Simulation summary

DFT-LDA predicts that monoclinic TaNbCl8 (space group C2) has an effective mass of electrons of 2.08 mₑ.

revPBE gives orthorhombic BaSnHfZrO6 (space group Fmm2) an effective mass of electrons of 0.82 mₑ.

DFT (PBEsol) predicts that rhombohedral LaYAl2O6 (space group R32) has an effective mass of electrons of 1.24 mₑ.

PBEsol+D3 gives GaAl3PSbAs2 (space group Pm) an effective mass of electrons of 0.10 mₑ.

DFT (PBE) gives β-AlGaO3 (space group C2/m) an effective mass of electrons of 0.31 mₑ.

DFT (PBEsol) predicts that monoclinic In6AlGaP8 (space group Pm) has an effective mass of electrons of 0.08 mₑ.

r2SCAN meta-GGA predicts that tetragonal lead zirconate titanate 50/50 (space group I4/m) (remark: doubtful) has an effective mass of electrons of 0.85 mₑ.

r2SCAN meta-GGA gives Ga4AlSb5 (space group Imm2) an effective mass of electrons of 0.04 mₑ.